Computed values

## pristine bixbyite-type Y2O3(111), surface Y atom (bonded to 5 O, and to Cl of the adsorbate; 0.8 Å below the adsorbate-free surface's top heavy atom; one of 3 alike) beside reacted MoO2Cl2 (split into ClMoO2 (on O and Y) and Cl (on Y)), adsorption density 0.52 nm⁻²
r2SCAN+rVV10 results
remark: other products may be lower
Y-O bond length (min): 2.17 angstrom
longest Y–O bond length: 2.38 angstrom
r(Y_surf–Cl_ads): 2.88 angstrom